Simulation summary

| Crystal | System | Functional | Remark | Net s spin on the atom (in its PAW sphere) [electrons] | Net p spin on the atom (in its PAW sphere) [electrons] | Net d spin on the atom (in its PAW sphere) [electrons] |
|---|---|---|---|---|---|---|
| low-density a-InGaZnO$_4$ (ρ = 4.75 g/cm³) | In atom (neighbours O at 2.06, 2.07 and 2.07 Å; nearest metal Ga at 3.05 Å; 1.63 Å from the defect) with the most spin in its sphere at an O vacancy (charge +1; the missing O was bonded to 2 In and 1 Ga; nearest metals In at 1.6 Å, Ga at 1.9 Å, Zn at 2.5 Å, In at 2.8 Å and Ga at 3.0 Å) | LAK on r2SCAN geometries | a learned potential made the glass; this form is never the stable one in HSE06 | 0.064 | 0.086 | 0.008 |